Calculated properties

- MgO (P63/mmc): r2SCAN density 3.58 g/cm³, energy above competing phases 54 meV/atom, cohesive energy 5.19 eV/atom [expt.: MgO (Fm-3m): cohesive energy = 1013 kJ/mol (sum over several changes of state); MgO (magnesia, Fm-3m): density = 3.58 g/cm³]
- monoclinic Li$_2$GaBS$_4$ (Pc): r2SCAN mean electron mass 1.04 electron masses
- monoclinic BaZn$_3$O$_4$ (P2$_1$/m): r2SCAN+rVV10 volume 15.3 Å³ per atom
- hexagonal BaTi$_{15}$C$_{12}$O$_6$ (P6$_3$/mcm): r2SCAN energy of formation -1.67 eV per atom